First-principles data

With HSE06, we obtain for WMoRhPt (space group Pmmm) a density of states within about 0.2 eV of the Fermi level of 0.459 states/eV per atom, a mean Fermi velocity of 5.950 10⁵ m/s, a shear modulus (Hill average) of 181.1 GPa, a Young's modulus (Hill average) of 457.3 GPa, a Poisson's ratio (Hill average) of 0.263 and a longitudinal speed of sound in a polycrystal of 5.865 km/s. Calculations on Ga2AlB2N5 (space group Cm) with MACE-MPA-0 (machine-learned potential) yield a bulk modulus of 213 GPa. With EAM (force field), we obtain for Co2NiAl (space group P4/mmm) (at 3 GPa) (remark: doubtful: it relaxed to a cell whose proportions differ from the given one's by over 8%; without LO-TO splitting) a highest zone-center phonon frequency of 345 cm⁻¹. Calculations on Pd5Sn (space group C2/m) (+3% biaxial strain in the (010) plane, other dimensions held) with r²SCAN (remark: without LO-TO splitting) yield a highest zone-center phonon frequency of 174 cm⁻¹.